InGa2AlO6 (R3, No. 146) by DFT (r2SCAN) (remark: doubtful: it includes the strain energy of another functional's geometry) => E_form -2.27 eV per atom
Bi2Te2Se (R-3m) by PBE+D3(BJ) => E_form -0.30 eV per atom; vs experimental value: formation enthalpy = -112 kJ/mol
TaNbCP (P-6m2, No. 187) by SevenNet-l3i5 (machine-learned potential) => E_form -0.18 eV per atom
CsVBr3 (P63/mmc, No. 194) by DFT-PBEsol (remark: not the ground state) => E_form -1.37 eV per atom